Computed values

| compound | space group | theory | avg. distance from Lu to its 6 NNs [Å] |
|---|---|---|---|
| Lu2ScInGaN5 | Imm2, orthorhombic | HSE06 | 2.325 |